DFT results

| compound | space group | functional | result |
|---|---|---|---|
| CoGeIrO6 | P-31c | HSE06 hybrid DFT | computed direct band gap 1.29 eV |
| SrCoF6 | R-3 | r²SCAN+U | net magnetization 0.11 T |
| MgTa3Fe8 | P3m1 | r2SCAN meta-GGA | principal EFG component Vzz at the Mg site 0.06 ×10²¹ V/m²; asymmetry parameter of the electric field gradient at Mg 0.00; Mg quadrupolar coupling magnitude 0.289 MHz; frequency of the uppermost Mg NQR line 0.087 MHz |
| La4YBi5 | I4/m | r²SCAN+rVV10 | abs. cross section per particle volume (small sphere in water, 400–700 nm) 11 μm²/μm³; abs. cross section per particle volume (small sphere in water, 700–1350 nm) 4.5 μm²/μm³ |